First-principles data

DFT (r2SCAN) gives La8CoRu2 in C2/m a Ru NQCC (absolute value) of 145 MHz and a frequency of the uppermost Ru NQR line of 43.4 MHz.
r2SCAN+U predicts that MnYbO4 in I41/amd has a ⟨V_Bader⟩(Yb) of 11.7 Å³, a ⟨V_Bader⟩(Mn) of 7.6 Å³ and a ⟨V_Bader⟩(O) of 14.1 Å³.
DFT (r2SCAN) gives Zn3GdAs3 in P63/mmc a Gd 5d PDOS per atom integrated over occupied states of 2.0, a Gd 4f PDOS per atom integrated over occupied states of 7.1, a Gd 4f-band center vs. VBM (occupied states) of -5.85 eV, a Zn 3d PDOS per atom integrated over occupied states of 10, a Zn 3d-band center vs. VBM (occupied states) of -7.54 eV and an As 4s PDOS per atom integrated over occupied states of 1.7.
DFT (r2SCAN) predicts that Al2CuIr2CoTi2 in P-4m2 has a shortest Ti–Co bond length of 2.60 Å, a shortest Ti–Ir bond length of 2.60 Å, a shortest Co–Al bond length of 2.61 Å, a shortest Cu–Al bond length of 2.61 Å and a shortest Ir–Al bond length of 2.61 Å.
r2SCAN + spin-orbit coupling gives Mo3WTe2Se6 in P-6m2 a spin splitting ΔEVB of 410 meV and a conduction-band spin splitting of 4 meV.
DFT (r2SCAN) gives AlZn2La in Cmcm a C_abs/V of a small sphere in water (400–700 nm) of 12 μm²/μm³ and a C_abs/V of a small sphere in water (700–1350 nm) of 3.4 μm²/μm³.
DFT (r2SCAN) gives CoNiS4 in P21/c a net magnetic moment μ of 0.17 Bohr magnetons per atom.
DFT (r2SCAN) predicts that Sn4Au2Y3 in C2/m has a plasma frequency of 3.25 eV, a root-mean-square Fermi velocity of 5.02 ×10⁵ m/s, an interconnect figure of merit ρλ of 24.8 ×10⁻¹⁶ Ω m², a lowest free-carrier plasma energy of 2.80 eV, a maximum plasma energy ħω_p of 3.50 eV and a product of resistivity and electron mean free path along the most favourable axis of 21.3 ×10⁻¹⁶ Ω m².